Calculated properties

Within HSE06, InBaF5 (space group P212121) is found to have a theoretical least direct gap of 6.52 eV and a theoretical band gap with spin-orbit coupling of 6.50 eV. UOTe (space group P4/nmm) was studied in r²SCAN, where its plasma frequency equals 0.95 eV, its rms Fermi velocity equals 1.86 ×10⁵ m/s, its resistivity times mean free path equals 114 ×10⁻¹⁶ Ω m², its lowest plasma frequency equals 0.71 eV, its highest plasma frequency equals 1.04 eV and its resistivity times mean free path along best axis equals 93.0 ×10⁻¹⁶ Ω m².